Compound & Symmetry & Case & Functional & Remark & Result \\
\hline
Zr$_{3}$TaS$_{8}$ & #166 & - & r2SCAN+rVV10 & - & E$_{exfol}$ 18.5 meV Å⁻²; energy per atom required to isolate a layer from the bulk 69 meV/atom; exfoliation energy from a more stable stacking 20.0 meV Å⁻²; monolayer DOS at E$_{F}$ 0.45 per eV per atom; work function of the layer 5.35 eV \\
orthorhombic magnesium germanium nitride & #33 & Fe substituting for Mg (Fe$_\text{Mg}$) & r2SCAN with HSE06 band edges & - & ZPL position for hole capture by a center of charge 0 2.26 eV; relaxation energy E$_{rel}$ (hole capture, initial charge 0) 0.46 eV; avg. phonon energy (h⁺ capture at q = 0) 74 meV; HR factor S, lower limit (h⁺ capture, charge state 0) 6.1; classical nonradiative hole-trapping barrier (defect charge 0 before capture) 1.78 eV; PL band maximum ħω_max for radiative capture of a VBM hole in charge state 0 1.80 eV \\
CrVO4-type ferric phosphate (010) & - & a half-occupied layer of Fe termination above 2 O & r2SCAN+U & - & E − E$_{VBM}$ of occupied surface states 0.15 eV; mean tensile surface stress (τ$_{11}$ + τ$_{22}$)/2 -1.8 N/m \\
kyanite (Al$_{2}$SiO$_{5}$) & - & Ti substituting for Al (Ti$_\text{Al}$), crystallographic site 2i, (x, y, z) = (0.45, 0.7, 0.7) & r2SCAN with HSE06 band edges & - & ZPL position for hole capture by a center of charge 0 3.89 eV; relaxation energy E$_{rel}$ (hole capture, initial charge 0) 1.14 eV; avg. phonon energy (h⁺ capture at q = 0) 93 meV; HR factor S, lower limit (h⁺ capture, charge state 0) 12.2; classical nonradiative hole-trapping barrier (defect charge 0 before capture) 1.67 eV; PL band maximum ħω_max for radiative capture of a VBM hole in charge state 0 2.75 eV \\
Y$_{4}$GeTe$_{4}$ & #12 & N substituting for Te (N$_\text{Te}$), 4i site at (0.4, 0, 0.6), under the growth conditions most favorable for the defect & r2SCAN+rVV10 with HSE06 band edges & further charges may be stable & ΔE$_{f}$(q = -1) with the Fermi energy at the VBM 1.77 eV \\
CdBeTe$_{2}$ (102) & #122 & Te termination above Cd$_{2}$Be$_{2}$Te$_{2}$ & r2SCAN+rVV10 & - & specific surface energy 0.45 J/m² \\
Lu1.5Bi0.5Sn2O7 & Fd-3m & random alloy & HSE06 & - & computed band gap with SOC 4.44 eV \\
C$_{8}$H$_{6}$Br$_{2}$Cl$_{2}$CuN$_{4}$ (100) & #14 & Br termination above Cl & r2SCAN+rVV10 & - & E − E$_{VBM}$ of occupied surface states 0.18 eV; mean tensile surface stress (τ$_{11}$ + τ$_{22}$)/2 0.1 N/m \\
Zn$_{2}$GeSiN$_{4}$ & #4 & interstitial H (H$_\text{i}$), at the defect's most favorable μ limit & r2SCAN with HSE06 band edges & - & ΔE$_{f}$(q = +1) with the Fermi energy at the VBM -0.58 eV; ΔE$_{f}$(q = -1) with the Fermi energy at the VBM 6.10 eV \\
Sr$_{2}$CaO$_{3}$ & #164 & N substituting for O (N$_\text{O}$), defect at 2d (1/3, 2/3, 0.85), optimal synthesis conditions for its formation & r2SCAN with HSE06 band edges & - & ΔH$_{f}$ (E$_{F}$ = E$_{VBM}$ + E$_{g}$/2) 1.08 eV \\
MgZnRhO$_{4}$ (011) & #74 & Rh termination above Zn & r²SCAN & - & vacuum work function 3.61 eV \\
zinc(II) oxide (ZnO) & - & Ga–vacancy defect pair (Ga$_\text{Zn}$–V$_\text{Zn}$) & HSE06 & - & (+1/0) donor level above the valence band 0.42 eV; (+1/0) donor level below the conduction band 2.11 eV; (0/-1) acceptor level above the valence band 0.78 eV; (0/-1) acceptor level below the conduction band 1.75 eV \\